Calculated properties

DFT-PBEsol predicts that Hg2SeS in C2/m has a volume of 22.9 Å³ per atom.
DFT-r2SCAN predicts that Ba₂BeN₂ in I4/mmm (under uniaxial strain of +1.5% in the [100] direction, other dimensions fixed) (remark: doubtful) has a static εr of 38.6.
GFN1-xTB (tight binding) gives ordered Si₀.₅Ge₀.₅ in P3m1 a lowest zone-center optical phonon frequency (negative if imaginary) of 56.80 cm^-1.
DFT-r2SCAN predicts that Co2N in Pnnm (+2.4% biaxial strain in the (001) plane, other dimensions held) has a lowest zone-center optical phonon frequency (negative if imaginary) of 102.3 cm^-1.
DFT-r2SCAN gives BaCuGaSn₂ in I4mm a formation energy from the elements of -0.45 eV per atom.
TPSS gives CdAlPSe in R3m a reciprocal of the direction-averaged inverse hole effective mass of 0.320 m_e.
DFT-HSE06 predicts that MoRu2Ni in P-6m2 has an elastic stiffness constant C13 of 191.3 GPa, an elastic stiffness constant C33 of 477.6 GPa, an elastic stiffness constant C44 of 102.1 GPa, a Poisson's ratio (Voigt–Reuss–Hill average) of 0.321, a vL (polycrystal) of 6.218 km s⁻¹ and an aggregate shear-wave velocity VS of 3.193 km s⁻¹.
r2SCAN+SOC predicts that V5Ge in Cmmm (on the lattice of V5Sn) has an electronic density of states near the Fermi level (within about 0.2 eV) of 0.888 states/eV per atom.
DFT-HSE06 gives KS8 in I-4m2 a volume of 31.1 Å³ per atom.
DFT-r2SCAN predicts that CuNiGe₃O₈ in Cm (biaxial ε∥ = -0.75%, (100) plane) has a volume of 10.1 Å³ per atom.
DFT (LDA) gives VWNbRu in F-43m (on the lattice of VWMoRu) an electronic density of states near the Fermi level (within about 0.2 eV) of 0.654 states/eV per atom.
AM05 gives CaZnAl₂ in R3̄m a formation energy from the elements of -0.10 eV per atom.
optB86b-vdW predicts that PbP in P3̄m1 has a Fermi velocity averaged over the Fermi surface of 7.665 10⁵ m/s.
vdW-DF-cx predicts that Ca4ZnO5 in I4 (+5.4% shear strain between [001] and [110]) has a strain energy Es of 8.671 meV per atom and a stress in shear of 3.976 GPa.
DFT-r2SCAN gives Ca₄Bi₆O₁₃ in Amm2 (at 5 GPa) (remark: without LO-TO splitting) an ω_max(Γ) of 693 cm^-1.
DFT-r2SCAN predicts that Mo₆B₃C in Amm2 has a lowest zone-center optical phonon frequency (negative if imaginary) of 128.3 cm^-1.